Computed values

Task: estimate the hybrid DFT (HSE06) result for an O vacancy with 2 N in place of 2 O beside it near the interface of amorphous HfO2 on amorphous In2O3 (0.0 Å into the amorphous HfO2 from interface 1) (remark: one site in one model; shallow levels aren't counted; involves a charge at which two N have bonded as N2 or its anion; the defect moves or rebonds away from this site; includes a wider rearrangement of the stack; its depth differs with its charge).
Answer: energetically favored charge state with the Fermi level at the top of the valence band of amorphous In2O3 6 e and defect charge state with the Fermi level at the conduction band edge of amorphous In2O3 5 e